Computed values

CdZnS2 in I-42d (on the lattice of MgZnS2) was studied in DFT-HSE06, where its theoretical minimum direct energy gap equals 2.818 eV. scheelite-type ZrGeO4 (ε_biax = +0.75% in the (001) plane) was studied in DSH, where its theoretical minimum direct energy gap equals 7.066 eV. Within DD-PBE0, MgCdZn2S4 in I-42m is found to have a theoretical minimum direct energy gap of 3.521 eV. HfSnS4 in P3m1, no. 156 (+3% [1-100] uniaxial strain) was studied in mTASK, where its theoretical minimum direct energy gap equals 2.818 eV.